CsCdF3 (Pm-3m) by PBE -> V/N 19 Å^3/atom
WMoO6 (P4cc), -0.75% biaxial strain in the (001) plane by PET-OMat-S (machine-learned potential) -> V/N 14 Å^3/atom
LuYCo8B8 (P-4m2) by PBE -> V/N 10 Å^3/atom
TiPbS2Se2 (P3m1), +0.75% biaxial strain in the (0001) plane by rev-vdW-DF2 -> V/N 23 Å^3/atom